PET-OMat-S (machine-learned potential) run on hexagonal Mg₂ZnBN₃ (P6₃/mmc, No. 194), -0.75% equibiaxial strain in (0001) finished: V/N = 12.3 A^3/atom
DFT (PBEsol) run on BaYCuTe3 (Cmcm) finished: strong-absorption onset (α = 10 μm⁻¹) = 2.079 eV, optical reflectance for 589 nm light = 37.80 %, real part of the complex refractive index at 589 nm = 4.128, extinction coefficient k at 589 nm = 0.502, real part of the complex refractive index at 193 nm = 1.456, extinction coefficient k at 193 nm = 2.141
B1WC run on K2NiF4-type Ca₂GeO₄, +0.75% equibiaxial strain in (001) finished: calculated bandgap energy = 4.72 eV
SevenNet-0 (machine-learned potential) run on monoclinic Cu₄PbSiS₄Se₂ (Cm, No. 8), -1.2% equibiaxial strain in (001) finished: energy relative to the unstrained structure = 1.428 meV/atom, mean in-plane stress σ∥ (positive = tensile) = -0.916 GPa
r2SCAN+D3(BJ) run on monoclinic RuO₄ (C2/c, No. 15), pressure: 3 GPa (remark: doubtful) finished: mh* (harmonic average over directions) = 1.819 mₑ
DSH run on C10H20N6NiO8S2 (P-1), at 1 GPa finished: calculated bandgap energy = 6.98 eV
HISS run on Ca7Sb3O2 (I4/mmm) finished: calculated bandgap energy = 0.00 eV
DFT (PBEsol) run on rhombohedral LaLuAu₂O₆ (R32, No. 155) finished: V/N = 13.1 A^3/atom
AM05 run on tetragonal KScRu₂O₆ (P4/mmm, No. 123), pressure: 3 GPa finished: V/N = 11.2 A^3/atom
DFT (r2SCAN) run on B2 TiPt (Pm-3m) finished: formation energy = -0.85 eV/atom
rSCAN run on trigonal In₂Al₆N₅As₃ (P3m1, No. 156) finished: average DOS within approximately ±0.4 eV of the Fermi level = 0.142 states/eV per atom
PET-MAD-S 1.6 (machine-learned potential) run on hexagonal Ta₄AuC₂As (P6̄m2, No. 187) (remark: without LO-TO splitting) finished: highest phonon wavenumber at q = 0 (without LO–TO splitting) = 606 cm-1
DFT (r2SCAN) run on monoclinic YSc₄GaN₆ (P2/m, No. 10), +1.5% [100] uniaxial strain finished: unit-cell edge length a = 5.646 angstrom, lattice constant b = 3.197 angstrom, cell length c = 7.877 angstrom, mass per unit volume = 4.935 g/cm3, mean NN distance = 2.232 angstrom, minimum distance from N to its nearest neighbors = 2.202 angstrom
PET-OMat-S (machine-learned potential) run on rhombohedral MgCdC₂N₄ (R3̄m, No. 166), fixed MgZnC₂N₄ cell finished: stiffness matrix element C11 = 164.1 GPa, stiffness matrix element C12 = 86.02 GPa, stiffness matrix element C13 = 134.7 GPa, stiffness matrix element C33 = 399.9 GPa, stiffness matrix element C44 = -25.47 GPa
DFT-LDA run on hexagonal Li₃PdGa₂Al₃ (P6̄2m, No. 189) (remark: doubtful) finished: average DOS within approximately ±0.2 eV of the Fermi level = 0.283 states/eV per atom
r2SCAN+SOC run on hexagonal YSiGe (P6₃/mmc, No. 194) finished: V/N = 20.4 A^3/atom